1. BaZn2Si2O7 (Cmcm), (110) surface: r2SCAN E_surf 0.81 J/m2
2. tetragonal HgBeSi2As4(1 0 1) surface (I-4): r2SCAN (remark: may be polar) E_surf 0.81 J/m2
3. trigonal Ga3AgScTb(10-11) surface (P3m1): r2SCAN E_surf 1.39 J/m2
4. rhombohedral BiAlCdTe(11-20) surface (R3m): r2SCAN E_surf 0.35 J/m2
5. monoclinic VSrSe3(0 0 1) surface (P21): r2SCAN (remark: perhaps lowered by a distortion) E_surf 0.31 J/m2
6. orthorhombic Ba4P2O(1 3 1) surface (Pbca): r²SCAN+rVV10 E_surf 0.64 J/m2
7. monoclinic ZnCd2Te3(2 2 -1) surface (Cc): r²SCAN+rVV10 E_surf 0.49 J/m2
8. C6O2N4F6 (P21/c), (110) surface: r²SCAN+rVV10 E_surf 0.14 J/m2
9. tetragonal GaHg2AgTe4(1 0 1) surface (I-42m): r²SCAN+rVV10 (remark: perhaps lowered by a distortion) E_surf 0.34 J/m2
10. scheelite-type WBaO4(1 1 2) surface (I41/a): r2SCAN E_surf 0.53 J/m2
11. tetragonal Pd9Mn2Y(1 1 0) surface (P4/mmm): r2SCAN E_surf 1.69 J/m2
12. perovskite LuGaO3 (Pnma), (120) surface: r2SCAN E_surf 1.60 J/m2
13. NaGaTe2 (I4/mcm), (301) surface: r²SCAN+rVV10 E_surf 0.37 J/m2
14. monoclinic Y6As5(1 0 -1) surface (C2/m): r2SCAN E_surf 0.76 J/m2
15. melilite-type Be2LiNa2F7(1 0 1) surface: r²SCAN+rVV10 E_surf 0.49 J/m2
16. silinaite (NaLiSi2O5·2H2O), (1 0 0)-oriented surface: r2SCAN (remark: may be polar) E_surf 2.59 J/m2